Computed values

Task: estimate the DFT-PBEsol result for InTe (space group Fm-3m).
Answer: DOS within ~0.2 eV of E$_F$ 0.451 states/eV per atom and mean Fermi velocity ⟨v$_F$⟩ 10.31 10⁵ m/s

Task: estimate the optPBE-vdW result for tetragonal magnesium gallium oxide (Mg$_2$GaO$_4$) (space group #139).
Answer: DOS within ~0.2 eV of E$_F$ 0.718 states/eV per atom